Formula  Case  Theory  Remark  net areal density of Ni atoms added per cycle at 200 °C [atoms/nm²]
thermal ALD of Ni on Ni(111) from Ni(tmeda)Cl2, then O2, then NH3  doses: 10 Pa for 2 s then 100 Pa for 10 s then 100 Pa for 10 s, with 5 s purges, tmeda: tetramethylethylenediamine  a mean-field microkinetic model on rev-vdW-DF2 (worse than guessing on published processes)  this model missed its lab check; may miss an oxide, with no Hubbard U; the model has no sink for the precursor's carbon, so any that stays limits growth; saturation is unsure, as dense layers rebuild the surface; no growth of Ni, with solid Ni3N (which is unstable to its elements at 300 °C, and so stands for an impure film) favoured; that may be false, as this functional puts deposition too far uphill  0.00